{"compound": "C15 UIr2", "system": "193Ir Mössbauer spectrum", "method": "r²SCAN", "QS(Ir) [mm/s]": -3.37, "EFG V_zz (Ir) [×10²¹ V/m²]": -21.9, "asymmetry parameter of the electric field gradient at Ir": 0.00}
{"compound": "NiIrCu", "space_group": "Cmcm, no. 63", "system": "193Ir Mössbauer spectrum", "method": "r²SCAN", "QS(Ir) [mm/s]": 0.21, "EFG V_zz (Ir) [×10²¹ V/m²]": 1.31, "asymmetry parameter of the electric field gradient at Ir": 0.58}
{"compound": "AuScAs2O7", "space_group": "C2, no. 5", "system": "197Au Mössbauer spectrum", "method": "r²SCAN", "QS(Au) [mm/s]": -2.63, "EFG V_zz (Au) [×10²¹ V/m²]": -24.7, "asymmetry parameter of the electric field gradient at Au": 0.17}
{"compound": "Sr8Au2Zn", "space_group": "C2/m, no. 12", "system": "197Au Mössbauer spectrum", "method": "r²SCAN", "QS(Au) [mm/s]": 0.05, "EFG V_zz (Au) [×10²¹ V/m²]": 0.43, "asymmetry parameter of the electric field gradient at Au": 0.06}
{"compound": "Pd3AuTe6", "space_group": "R3, no. 146", "system": "197Au Mössbauer spectrum", "method": "r2SCAN+rVV10", "QS(Au) [mm/s]": 0.42, "EFG V_zz (Au) [×10²¹ V/m²]": 3.95, "asymmetry parameter of the electric field gradient at Au": 0.00}
{"compound": "Sc4IrPd2Ag", "space_group": "R-3m", "system": "193Ir Mössbauer spectrum", "method": "r²SCAN", "QS(Ir) [mm/s]": 0.82, "EFG V_zz (Ir) [×10²¹ V/m²]": 5.29, "asymmetry parameter of the electric field gradient at Ir": 0.00}
{"compound": "Mg2PtAu4", "space_group": "I4/mmm", "system": "197Au Mössbauer spectrum", "method": "r²SCAN", "QS(Au) [mm/s]": -3.22, "EFG V_zz (Au) [×10²¹ V/m²]": -27.5, "asymmetry parameter of the electric field gradient at Au": 0.80}
{"compound": "HfNiIr", "space_group": "P63/mmc", "system": "193Ir Mössbauer spectrum", "method": "r²SCAN", "QS(Ir) [mm/s]": -3.62, "EFG V_zz (Ir) [×10²¹ V/m²]": -23.5, "asymmetry parameter of the electric field gradient at Ir": 0.00}
{"compound": "RhIrTaO6", "space_group": "P42nm, no. 102", "system": "193Ir Mössbauer spectrum", "method": "r²SCAN", "QS(Ir) [mm/s]": 2.89, "EFG V_zz (Ir) [×10²¹ V/m²]": 16.3, "asymmetry parameter of the electric field gradient at Ir": 0.99}
{"compound": "BaAu2Ga", "space_group": "Pmmn, no. 59", "system": "197Au Mössbauer spectrum", "method": "r²SCAN", "QS(Au) [mm/s]": 2.47, "EFG V_zz (Au) [×10²¹ V/m²]": 23.2, "asymmetry parameter of the electric field gradient at Au": 0.21}
{"compound": "Fe3AuAl4", "space_group": "P4/mmm, no. 123", "system": "197Au Mössbauer spectrum", "method": "r²SCAN", "QS(Au) [mm/s]": 0.99, "EFG V_zz (Au) [×10²¹ V/m²]": 9.35, "asymmetry parameter of the electric field gradient at Au": 0.00}
{"compound": "Ti6IrGa5", "space_group": "Immm, no. 71", "system": "193Ir Mössbauer spectrum", "method": "r²SCAN", "QS(Ir) [mm/s]": -3.71, "EFG V_zz (Ir) [×10²¹ V/m²]": -23.9, "asymmetry parameter of the electric field gradient at Ir": 0.24}
{"compound": "BiMgAuTe3", "space_group": "P21/m, no. 11", "system": "197Au Mössbauer spectrum", "method": "r2SCAN+rVV10", "QS(Au) [mm/s]": 3.54, "EFG V_zz (Au) [×10²¹ V/m²]": 30.1, "asymmetry parameter of the electric field gradient at Au": 0.83}
{"compound": "NiRhIr", "space_group": "I4mm, no. 107", "system": "193Ir Mössbauer spectrum", "method": "r²SCAN", "QS(Ir) [mm/s]": 0.57, "EFG V_zz (Ir) [×10²¹ V/m²]": 3.72, "asymmetry parameter of the electric field gradient at Ir": 0.00}
{"compound": "Zr4Cu3Au", "space_group": "Pmm2, no. 25", "system": "197Au Mössbauer spectrum", "method": "r²SCAN", "QS(Au) [mm/s]": 3.72, "EFG V_zz (Au) [×10²¹ V/m²]": 35.0, "asymmetry parameter of the electric field gradient at Au": 0.14}
{"compound": "IrInGa", "space_group": "Pnma, no. 62", "system": "193Ir Mössbauer spectrum", "method": "r²SCAN", "QS(Ir) [mm/s]": -2.04, "EFG V_zz (Ir) [×10²¹ V/m²]": -12.6, "asymmetry parameter of the electric field gradient at Ir": 0.54}
{"compound": "La2Sn", "space_group": "I4/mmm, no. 139", "system": "119Sn Mössbauer spectrum", "method": "r²SCAN", "QS(Sn) [mm/s]": -0.04, "EFG V_zz (Sn) [×10²¹ V/m²]": 0.54, "asymmetry parameter of the electric field gradient at Sn": 0.03}
{"compound": "CoNi4Ir", "space_group": "P-1, no. 2", "system": "193Ir Mössbauer spectrum", "method": "r²SCAN", "QS(Ir) [mm/s]": 0.17, "EFG V_zz (Ir) [×10²¹ V/m²]": 1.09, "asymmetry parameter of the electric field gradient at Ir": 0.29}
{"compound": "BaMg2Au", "space_group": "Cmcm, no. 63", "system": "197Au Mössbauer spectrum", "method": "r²SCAN", "QS(Au) [mm/s]": 3.03, "EFG V_zz (Au) [×10²¹ V/m²]": 26.8, "asymmetry parameter of the electric field gradient at Au": 0.64}
{"compound": "FeIr2", "space_group": "P-3m1", "system": "193Ir Mössbauer spectrum", "method": "r²SCAN", "QS(Ir) [mm/s]": -0.10}
{"compound": "IrZnSn", "space_group": "P4/nmm", "system": "193Ir Mössbauer spectrum", "method": "r²SCAN", "QS(Ir) [mm/s]": 0.58, "EFG V_zz (Ir) [×10²¹ V/m²]": 3.78, "asymmetry parameter of the electric field gradient at Ir": 0.00}
{"compound": "Cr2IrTe6", "space_group": "C2/m, no. 12", "system": "193Ir Mössbauer spectrum", "method": "r2SCAN+rVV10", "QS(Ir) [mm/s]": 0.58, "EFG V_zz (Ir) [×10²¹ V/m²]": 3.52, "asymmetry parameter of the electric field gradient at Ir": 0.64}
{"compound": "PdCu2Au", "space_group": "P4/mmm", "system": "197Au Mössbauer spectrum", "method": "r²SCAN", "QS(Au) [mm/s]": 1.35, "EFG V_zz (Au) [×10²¹ V/m²]": 12.8, "asymmetry parameter of the electric field gradient at Au": 0.00}
{"compound": "La2IrAu", "space_group": "R-3m, no. 166", "system": "193Ir Mössbauer spectrum", "method": "r²SCAN", "QS(Ir) [mm/s]": -0.61, "EFG V_zz (Ir) [×10²¹ V/m²]": -3.99, "asymmetry parameter of the electric field gradient at Ir": 0.00}